Computed values

compound & case & functional & remark & plane-resolved DOS at E = E$_{F}$ in cation plane no. 7 [per eV per cation] & plane-resolved DOS at E = E$_{F}$ in cation plane no. 8 [per eV per cation] \\
\hline
short-circuited Hf(0001)/Hf$_{0.5}$Zr$_{0.5}$O$_{2}$(001)/Hf(0001) capacitor with a polar Pca2_1 film & 8 cation planes thick, ordered alloy, hcp Hf strained to fit the film, abrupt single-domain model, polarization counted from cubic fluorite, planes counted from the interface that the polarization points away from & r2SCAN+rVV10 & not checked against measurements; the electrode is strained by up to 5.1% & 0.022 & 0.28 \\